DFT results

## YMg2Pt2 [Cmc21]
DFT (r2SCAN) results
plasma energy: 3.76 eV
root mean square (RMS) electron velocity on the Fermi surface: 5.00 ×10⁵ m/s
ρ·λ: 18.3 ×10⁻¹⁶ Ω m²
min. plasma freq.: 3.63 eV
highest plasma frequency ω_p in any direction: 3.96 eV
resistivity–mean free path product along the best axis: 16.6 ×10⁻¹⁶ Ω m²